Computed values

Crystal; System; Theory; Remark; Result
cyclo[C(CC)CCC(CH2)CHCH]* + O* → cyclo[C(CC)CCC(CH)CHCH]* + OH* on Ru(10-15); -; rev-vdW-DF2; -; "C-H distance in the transition state (breaking bond) 1.45 Å; H-O distance in the transition state (forming bond) 1.20 Å; magnitude of the transition state's imaginary frequency (rigid slab) 1408 cm-1; net Bader charge on the adsorbate in the transition state -2.37 e; zero-point correction to the forward barrier -0.17 eV"
*CH2CHO → *CHCHO + *H over Mo(321); -; rev-vdW-DF2; -; "C-H distance in the transition state (breaking bond) 1.60 Å; magnitude of the transition state's imaginary frequency (rigid slab) 1062 cm-1; net Bader charge on the adsorbate in the transition state -1.27 e; zero-point correction to the forward barrier -0.14 eV"
the reaction CH3CH2CHCH2* → CH3CHCHCH2* + H* on Rh(211); -; rev-vdW-DF2; -; "C-H distance in the transition state (breaking bond) 1.40 Å; magnitude of the transition state's imaginary frequency (rigid slab) 556 cm-1; net Bader charge on the adsorbate in the transition state -0.02 e; zero-point correction to the forward barrier -0.11 eV"
elementary step CH2CHCHC* + * → CHCHCHC* + H* on Al3Ti(110) with Al termination; -; rev-vdW-DF2; -; "C-H distance in the transition state (breaking bond) 1.81 Å; magnitude of the transition state's imaginary frequency (rigid slab) 896 cm-1; net Bader charge on the adsorbate in the transition state -2.96 e; zero-point correction to the forward barrier -0.18 eV"
CH3CCH3* → CH3CCH2* + H* on the Si-terminated C54-TiSi2(111) surface; -; rev-vdW-DF2; -; "C-H distance in the transition state (breaking bond) 1.72 Å; magnitude of the transition state's imaginary frequency (rigid slab) 659 cm-1; net Bader charge on the adsorbate in the transition state -1.23 e; zero-point correction to the forward barrier -0.13 eV"
surface reaction hfac(ads) → CF3C(O)CC(CF3)O(ads) + H(ads) on Ir(211); hfac: hexafluoroacetylacetonate; rev-vdW-DF2; -; "C-H distance in the transition state (breaking bond) 1.44 Å; magnitude of the transition state's imaginary frequency (rigid slab) 664 cm-1; net Bader charge on the adsorbate in the transition state -0.70 e; zero-point correction to the forward barrier -0.12 eV"
elementary step CH2NH2* + * → CHNH2* + H* on CoSi2(111) with Si termination; -; rev-vdW-DF2; -; "C-H distance in the transition state (breaking bond) 1.60 Å; magnitude of the transition state's imaginary frequency (rigid slab) 671 cm-1; net Bader charge on the adsorbate in the transition state -0.53 e; zero-point correction to the forward barrier -0.20 eV"
*CH3O → *HCHO + *H over Co(0001); -; rev-vdW-DF2; -; "C-H distance in the transition state (breaking bond) 1.54 Å; magnitude of the transition state's imaginary frequency (rigid slab) 927 cm-1; net Bader charge on the adsorbate in the transition state -0.59 e; zero-point correction to the forward barrier -0.17 eV"
step in which adsorbed CH3CH and adsorbed O react to give adsorbed CH2CH and adsorbed OH on W(110); -; rev-vdW-DF2; -; "C-H distance in the transition state (breaking bond) 1.52 Å; H-O distance in the transition state (forming bond) 1.22 Å; magnitude of the transition state's imaginary frequency (rigid slab) 1336 cm-1; net Bader charge on the adsorbate in the transition state -1.70 e; zero-point correction to the forward barrier -0.11 eV"
the reaction Ti(N(CH3)2)3(Cp)* → Ti(CH3NCH2)(N(CH3)2)2(Cp)* + H* on Si-terminated TiSi(210) (axes b < c < a); -; rev-vdW-DF2; -; "C-H distance in the transition state (breaking bond) 1.72 Å; magnitude of the transition state's imaginary frequency (rigid slab) 616 cm-1; net Bader charge on the adsorbate in the transition state -0.43 e; zero-point correction to the forward barrier -0.12 eV"
Langmuir–Hinshelwood step EtCp_ad + O_ad → cyclo[C(CHCH3)CHCHCHCH]_ad + OH_ad on Ni(111); -; rev-vdW-DF2; the barrier may be too low, as DFT didn't follow the whole path; "C-H distance in the transition state (breaking bond) 1.44 Å; H-O distance in the transition state (forming bond) 1.14 Å; magnitude of the transition state's imaginary frequency (rigid slab) 938 cm-1; net Bader charge on the adsorbate in the transition state -0.95 e; zero-point correction to the forward barrier -0.17 eV"
elementary step HCHO* → HCO* + H* at the Ni/Si-terminated (111) surface of NiSi; -; rev-vdW-DF2; -; "C-H distance in the transition state (breaking bond) 1.72 Å; magnitude of the transition state's imaginary frequency (rigid slab) 727 cm-1; net Bader charge on the adsorbate in the transition state -1.66 e; zero-point correction to the forward barrier -0.15 eV"
loss of one H atom from adsorbed CH2C(CH)CH2 to the surface, forming CH2C(C)CH2* and H*, on Al-terminated CuAl2(001) (θ phase); -; rev-vdW-DF2; -; "C-H distance in the transition state (breaking bond) 1.86 Å; magnitude of the transition state's imaginary frequency (rigid slab) 953 cm-1; net Bader charge on the adsorbate in the transition state -2.90 e; zero-point correction to the forward barrier -0.17 eV"
*CH3N(C)CH3 → *CH3N(C)CH2 + *H over Cu(111); -; rev-vdW-DF2; -; "C-H distance in the transition state (breaking bond) 2.01 Å; magnitude of the transition state's imaginary frequency (rigid slab) 516 cm-1; net Bader charge on the adsorbate in the transition state -0.49 e; zero-point correction to the forward barrier -0.20 eV"